[r2SCAN+rVV10] amorphous HfO2 surface at a coverage of 6.7 OH per nm², surface Hf atom (bonded to 7 O; 3.3 Å below the surface's top heavy atom; one of 2 alike) (remark: one small patch, and a learned potential made the glass): shortest bond length Hf-O = 2.09 Å, longest bond length Hf-O = 2.31 Å